{"compound": "CaTi₃Bi₄", "space_group": "Fmmm", "method": "r²SCAN", "mass density [g/cm^3]": 8.68, "E_hull (compound itself excluded from the hull) [meV/atom]": -51, "atomisation energy per atom [eV atom⁻¹]": 3.61, "electronic density of states at the Fermi level N(EF) [per eV per atom]": 0.34}
{"compound": "ZnAl₃", "space_group": "Pm3̄m", "method": "r²SCAN", "mass density [g/cm^3]": 3.86, "E_hull (compound itself excluded from the hull) [meV/atom]": 40, "electronic density of states at the Fermi level N(EF) [per eV per atom]": 0.36}
{"compound": "Li₃Ca₄IrN₄", "space_group": "Pmmm", "method": "r²SCAN", "mass density [g/cm^3]": 3.78, "E_hull (compound itself excluded from the hull) [meV/atom]": 13, "atomisation energy per atom [eV atom⁻¹]": 4.04, "electronic density of states at the Fermi level N(EF) [per eV per atom]": 0.06}
{"compound": "RbNaBaH4", "space_group": "I4mm", "method": "r²SCAN", "mass density [g/cm^3]": 3.14, "E_hull (compound itself excluded from the hull) [meV/atom]": 5, "atomisation energy per atom [eV atom⁻¹]": 2.31}
{"compound": "Mg₅Pd₄As₃", "space_group": "P4̄3m", "method": "r²SCAN", "mass density [g/cm^3]": 5.69, "E_hull (compound itself excluded from the hull) [meV/atom]": 179, "atomisation energy per atom [eV atom⁻¹]": 3.32, "electronic density of states at the Fermi level N(EF) [per eV per atom]": 0.48}
{"compound": "ordered Cd₀.₇₅Zn₀.₂₅Te", "space_group": "C2", "method": "r2SCAN+rVV10", "mass density [g/cm^3]": 5.77, "E_hull (compound itself excluded from the hull) [meV/atom]": 3, "atomisation energy per atom [eV atom⁻¹]": 2.48}
{"compound": "SmCd₂", "space_group": "P6/mmm", "method": "r²SCAN", "mass density [g/cm^3]": 8.26, "E_hull (compound itself excluded from the hull) [meV/atom]": -38, "electronic density of states at the Fermi level N(EF) [per eV per atom]": 0.77}
{"compound": "Nb₆GaPb", "space_group": "Pm3̄", "method": "r²SCAN", "mass density [g/cm^3]": 9.51, "E_hull (compound itself excluded from the hull) [meV/atom]": 57, "atomisation energy per atom [eV atom⁻¹]": 5.61, "electronic density of states at the Fermi level N(EF) [per eV per atom]": 1.11}
{"compound": "scheelite-type RbTcO₄", "space_group": "I4₁/a", "method": "r²SCAN", "mass density [g/cm^3]": 3.66, "E_hull (compound itself excluded from the hull) [meV/atom]": -154, "atomisation energy per atom [eV atom⁻¹]": 4.91}
{"compound": "Na₃PO₄", "space_group": "Cmcm", "method": "r2SCAN+rVV10", "mass density [g/cm^3]": 2.47, "atomisation energy per atom [eV atom⁻¹]": 4.66, "experiment": "Na3PO4 (P-421c): cohesive energy = 3550.7 kJ/mol (enthalpy of atomisation at 298.15 K)"}
{"compound": "RhPdP₃Se", "space_group": "Pc", "method": "r²SCAN", "mass density [g/cm^3]": 6.52, "atomisation energy per atom [eV atom⁻¹]": 4.29}
{"compound": "YReC", "space_group": "P4₂/mmc", "method": "r2SCAN+rVV10", "mass density [g/cm^3]": 9.51, "E_hull (compound itself excluded from the hull) [meV/atom]": 396, "atomisation energy per atom [eV atom⁻¹]": 6.75, "electronic density of states at the Fermi level N(EF) [per eV per atom]": 0.64}
{"compound": "NaCu₅S₃", "space_group": "P6₃22", "method": "r²SCAN", "mass density [g/cm^3]": 5.01, "E_hull (compound itself excluded from the hull) [meV/atom]": -15, "atomisation energy per atom [eV atom⁻¹]": 3.71, "electronic density of states at the Fermi level N(EF) [per eV per atom]": 0.06}
{"compound": "CsIn₃GaAs₂", "space_group": "Imm2", "method": "r²SCAN", "mass density [g/cm^3]": 5.21, "E_hull (compound itself excluded from the hull) [meV/atom]": 90, "electronic density of states at the Fermi level N(EF) [per eV per atom]": 0.36}
{"compound": "BaHgGe", "space_group": "P-6m2", "method": "r²SCAN", "mass density [g/cm^3]": 7.43, "E_hull (compound itself excluded from the hull) [meV/atom]": 21, "atomisation energy per atom [eV atom⁻¹]": 2.73, "electronic density of states at the Fermi level N(EF) [per eV per atom]": 0.31}
{"compound": "Cu₂Te₂I", "space_group": "Immm", "method": "r2SCAN+rVV10", "mass density [g/cm^3]": 6.58, "E_hull (compound itself excluded from the hull) [meV/atom]": 61, "atomisation energy per atom [eV atom⁻¹]": 3.01, "electronic density of states at the Fermi level N(EF) [per eV per atom]": 0.38}